Computed values

Crystal  Symmetry  System  Method  Remark  Result  measured
AgZnGa  P3m1  (11-20) surface, 7.3 Å film  HSE06  -  work function 3.87 eV  -
Ag4Zn5Al  P4/mmm  (110) surface, 3.9 Å film  PBEsol  -  γ_surf 1.08 J/m²  -
tetragonal vanadyl phosphate  P4/nmm  -  optB88-vdW  -  formation enthalpy -2.47 eV per atom  VPO5 (phase not stated): formation enthalpy -1658.5 kJ/mol, or -2.4556 eV/atom (298 K)
tetragonal ordered LaAu2In0.5Ga1.5  P-4m2  neutral native La interstitial (La_i), cell size N_atoms = 30  mBEEF  -  density of states N(E) averaged over approximately EF ± 0.4 eV 0.447 states/eV per atom  -
tetragonal CuNiV2(1 1 0)  P4/mmm  8.8 Å thin film  r2SCAN  -  work function 4.27 eV  -
monoclinic ordered GaTe0.5Se0.5  C2/m  sheet, 1 monolayer  r2SCAN+D3(BJ)  -  EA 3.84 eV  -
tetragonal rubidium tellurate  I4/mmm  neutral F at an interstitial site (F_i), pure-element reservoirs, 35-atom supercell  r2SCAN+rVV10  -  formation enthalpy -0.07 eV  -
rhombohedral Sc8CN3S3  R-3m  neutral N-site vacancy (V_N), cell size N_atoms = 30  r2SCAN+D3(BJ)  -  density of states N(E) averaged over approximately EF ± 0.4 eV 0.387 states/eV per atom  -
rhombohedral Pt2HfS6  R-3  sheet, 3L  vdW-DF3-opt1  -  cleavage energy Ecl 0.31 J/m²  -
orthorhombic cesium tribromide(0 1 0)  Pnma  6.5 Å thin film  r2SCAN  -  mean nearest-neighbour (NN) spacing 2.829 angstrom; slab thickness d between the centres of the outermost atoms 3.604 angstrom; shortest nearest-neighbor distance 2.527 angstrom  -
tetragonal Ru2HfSi2  I4/mmm  Ga replacing Si (Ga_Si), 1/10 substitution  rMS-RPBEl  doubtful: it includes the strain energy of another functional's geometry  ΔE_sub 1.26 eV  -
monoclinic Zr6C5  C2/m  B replacing C (B_C) (site 1 of 3), 1/15 substitution  r2SCAN+SOC  doubtful: it includes the strain energy of another functional's geometry  ΔE_sub 1.31 eV  -
monoclinic Y3GeTe2  C2/m  Cl replacing Te (Cl_Te) (site 1 of 3), 1/12 substitution  PET-OMat-S (machine-learned potential)  -  ΔE_sub -0.07 eV  -
tetragonal MnCu2SiS4(1 0 0)  I-42m  10.6 Å thin film  HSE06  -  EA 5.58 eV  -
tetragonal Al5GaP6  P-4m2  neutral P-site vacancy (V_P) (site 2 of 3), cell size N_atoms = 48  TASK  -  largest on-site spin moment 0.065 Bohr magnetons  -
monoclinic Pt3NiCo2Si6  Pm  -  PBEsol  -  density of states N(E) averaged over approximately EF ± 0.4 eV 0.288 states/eV per atom; energy relative to the composition-weighted average of CoNi2Si3 and CoPt2Si3 in their P21/m forms 10.39 meV per atom  -
Pd2BiTe3  P-3m1  Se substituting for Te, 1 in 18  r2SCAN  -  density of states N(E) averaged over approximately EF ± 0.4 eV 0.466 states/eV per atom  -
TaGe2  P3112  neutral Ge vacancy, 27-atom cell, Ge-rich  SOGGA  doubtful: it includes the strain energy of another functional's geometry  formation enthalpy 1.89 eV  -
rhombohedral As2SSe2  R-3m  sheet, 2L  HSE06+D3  -  calculated minimum direct band gap 1.219 eV  -
monoclinic CsTe4  P2_1/c  neutral Te-site vacancy (V_Te) (site 2 of 4), 40-site supercell, μ_Cs at the Cs-rich limit  PBEsol  -  formation enthalpy 0.17 eV  -
orthorhombic SnInNi2Co2Sb2  Pmm2  -  PBEsol  -  bulk modulus 134 GPa  -
tetragonal TlAgS2  I-42d  -  HSE06  -  cell volume per atom 25.7 Å³ per atom  -
monoclinic SnSrBa3S5  Cm  -  r2SCAN  doubtful  hole conductivity effective mass (directional harmonic mean) 0.471 m_e  -
triclinic PtSc6P2Se3  P-1  -  rev-vdW-DF2  -  density of states N(E) averaged over approximately EF ± 0.4 eV 0.501 states/eV per atom  -